Calculated properties

[a mean-field microkinetic model on RPBE//rev-vdW-DF2 (worse than guessing on published processes)] thermal CoSi₂ ALD with the precursor [Co(acac)3] pulsed before the co-reactant SiH₃N(CH₃)₂ on the mixed Co–Si termination of CoSi₂(110), doses: 10 Pa for 2 s then 100 Pa for 10 s, with 5 s purges, acac: acetylacetonate (remark: this model missed its lab check; the model has no sink for the precursor's carbon, so any that stays limits growth; no growth of CoSi2, with solid C favoured; that may be false, as this functional puts deposition too far uphill): net Co loading per cycle at T = 300 °C = 0.00 atoms/nm², net Si loading per cycle at T = 300 °C = 0.0060 atoms/nm², net Co loading per cycle at T = 400 °C = 0.00 atoms/nm², net Si loading per cycle at T = 400 °C = 0.0056 atoms/nm²